{"formula": "Al7 Sr2 Zn1 (111) surface", "sg": "P4mm", "xc": "r2SCAN meta-GGA", "γ_surf [J m-2]": 1.0}
{"formula": "Dy1 Pt2 Si2", "sg": "P4/nmm", "xc": "r2SCAN meta-GGA", "remark": "4f moments left out", "net spin moment [Bohr magnetons per atom]": 0.0}
{"formula": "Cu2 O3 Si1", "sg": "Cmc2₁", "xc": "r2SCAN meta-GGA", "BTE-calculated LTC along the a axis at 300 K using r2SCAN [W/m-K]": 4.79, "r2SCAN lattice thermal conductivity κL in the b direction at 300 K from the phonon Boltzmann equation [W/m-K]": 2.82, "lattice thermal conductivity along the c axis at 300 K (BTE, r2SCAN) [W/m-K]": 3.59, "phonon mean free path at which the normalized cumulative κL reaches 0.5 (BTE with r2SCAN, T = 300 K) [nm]": 5.9, "average lattice thermal conductivity κL at 300 K without isotope scattering (Boltzmann transport equation, r2SCAN) [W/m-K]": 3.75, "four-phonon contribution to the total scattering rate of heat-carrying phonons at 300 K (BTE, r2SCAN) [%]": 19.7}
{"formula": "L12 MnPt3", "sg": "Pm-3m", "xc": "r2SCAN meta-GGA", "B0 [GPa]": 229}